Calculated properties

formula & symmetry & method & K0 [GPa] \\
\hline
orthorhombic Mg1 Ni2 Zr1 & Amm2 & SevenNet-l3i5 (machine-learned potential) & 105 \\